Simulation summary

Crystal & Case & Theory & Remark & E_act vs. separately adsorbed reactants [eV] \\
\hline
the reaction Cu(hfac)(vtms)* + O* → Cu(CF3C(O)CC(CF3)O)(vtms)* + OH* on Cu(111) & hfac: hexafluoroacetylacetonate, vtms: vinyltrimethylsilane, SiC5H12 & RPBE//rev-vdW-DF2 & - & 1.84 \\
reaction CH3NC(CH3)NC* + O* → CH2NC(CH3)NC* + OH* on the Rh(111) surface & - & r²SCAN+rVV10//rev-vdW-DF2 & the same calculation in rev-vdW-DF2 missed its lab check; the slab's lower magnetic state isn't used & 1.32 \\
reaction MoF5* + BH2* → MoF4* + BH2F* on Mo(110) precovered with 23.2 B per nm² & A = 1.12 nm² & rev-vdW-DF2 & this method missed its lab check on clean surfaces' barriers; a ligand has nearly left the adsorbed molecule; an adsorbed state may be short-lived; the barrier may be too low, as DFT didn't follow the whole path; only an estimate, as no saddle converged; further bonds break past the saddle & 0.75 \\
reaction Ti(N(CH3)2)4* + H* → Ti(N(CH3)2)3* + HN(CH3)2* on Al-terminated γ-TiAl(110) & - & optB88-vdW//rev-vdW-DF2 & the same calculation in rev-vdW-DF2 missed its lab check; a lower path, on which other bonds change too, may exist & 1.68 \\